Task: estimate the PBEsol result for a neutral gallium vacancy (V$_{\mathrm{Ga}}$) (site 1 of 3) in tetragonal Ba$_{2}$PdAu$_{3}$Ga$_{4}$ in P$\bar{4}$m2, #115 (30-site supercell).
Answer: near-Fermi-level density of states (DOS, window half-width ≈ 0.4 eV) 0.558 states/eV per atom

Task: estimate the PBEsol result for KNaRu2O6 in C2/c (remark: not the ground state).
Answer: total magnetic moment per atom 0.20 Bohr magnetons per atom

Task: estimate the OFR2 result for monoclinic GaAlAsSb in P2/m, #10.
Answer: theoretical bandgap 0.00 eV

Task: estimate the BEEF-vdW result for trigonal Ta$_{5}$NbC$_{6}$ in P$\bar{3}$m1, #164.
Answer: near-Fermi-level density of states (DOS, window half-width ≈ 0.4 eV) 0.308 states/eV per atom